First-principles data

When the (110) surface plane of sodium cadmium vanadium oxide (NaCdVO4) (space group Cmcm, #63) (terminated by O over V, Na and 2 O) is calculated with r2SCAN meta-GGA, the surface energy is 0.94 J/m². We ran r2SCAN+rVV10 on the (110) surface plane of PtPb3Bi intermetallic (space group P4_2/mnm, #136) (terminated by Bi over 4 Pb) and found that its work function is 3.92 eV. We ran r2SCAN with HSE06 band edges on Al on Ti's site in Ruddlesden–Popper Sr3Ti2O7 (space group I4/mmm) and found that its zero phonon line (electron capture at charge 0) is 2.72 eV, its relaxation energy (electron capture at charge 0) is 1.09 eV, its mean phonon energy (electron capture at charge 0) is 59 meV, its lower bound on the Huang Rhys factor (electron capture at charge 0) is 18.3, its classical barrier to nonradiative capture (electron capture at charge 0) is 0.61 eV and its emission peak if radiative (electron capture at charge 0) is 1.64 eV. When tantalum replacing gallium (Ta_Ga) in alpha-gallium nitride is calculated with r2SCAN with HSE06 band edges (remark: further charges may be stable), the zero phonon line (hole capture at charge +1) is 2.78 eV, the relaxation energy (hole capture at charge +1) is 0.55 eV, the mean phonon energy (hole capture at charge +1) is 81 meV, the lower bound on the Huang Rhys factor (hole capture at charge +1) is 6.7, the classical barrier to nonradiative capture (hole capture at charge +1) is 2.28 eV and the emission peak if radiative (hole capture at charge +1) is 2.23 eV.